Simulation summary

thermal ALD of Rh on Rh(111) from Rh(cod)Cp, then O2, then NH3, doses: 10 Pa for 2 s then 100 Pa for 10 s then 100 Pa for 10 s, with 5 s purges, cod: 1,5-cyclooctadiene by a mean-field microkinetic model on rev-vdW-DF2 (worse than guessing on published processes) (remark: this model missed its lab check; the model has no sink for the precursor's carbon, so any that stays limits growth; self-limited growth) => net Rh GPC at 200 °C 1.5 atoms/nm², net Rh GPC at 300 °C 1.6 atoms/nm², net Rh GPC at 400 °C 1.4 atoms/nm²